Task: estimate the DFT-PBEsol result for O10 Sn3 Sr4 in No. 139 (remark: without LO-TO splitting).
Answer: top optical phonon 745 cm⁻¹

Task: estimate the DFT-PBEsol result for Sr3AsClBr2 in P4/mmm (remark: without LO-TO splitting).
Answer: top optical phonon 170 cm⁻¹

Task: estimate the DFT-r2SCAN result for Au2 Co1 In2 in No. 156 (remark: without LO-TO splitting).
Answer: top optical phonon 198 cm⁻¹

Task: estimate the MACE-MPA-0 (machine-learned potential) result for Sc4TiTe3 in Pm-3m (remark: without LO-TO splitting).
Answer: top optical phonon 217 cm⁻¹